We ran PET-OMAD-S (machine-learned potential) on trigonal In3Ga2BN6 [P3m1] and found that its energy of formation is -0.1 eV per atom.

We ran DFT-PBEsol on tetragonal CoPtCuNi [P4mm] (remark: doubtful: it includes the strain energy of another functional's geometry) and found that its energy of formation is 0.0 eV per atom.

We ran DFT-PBE on trigonal Ba2SrZr3O9 [P-3m1] and found that its energy of formation is -3.3 eV per atom.

We ran DFT-PBE on trigonal KTlBr2 [P-3m1] and found that its energy of formation is -1.4 eV per atom.

We ran MACE-MPA-0 (machine-learned potential) on tetragonal Ni2SiAl [P4/mmm] and found that its energy of formation is -0.5 eV per atom.

We ran DFT-PBE on trigonal AgCo2 [P-3m1] and found that its energy of formation is 0.3 eV per atom.

When monoclinic Hg3Zn2S3Se2 [Cm] is calculated with DFT-PBEsol, the energy of formation is -0.4 eV per atom.

When Cr2MoO6 [Aea2] is calculated with PBE+U, the energy of formation is -2.1 eV per atom.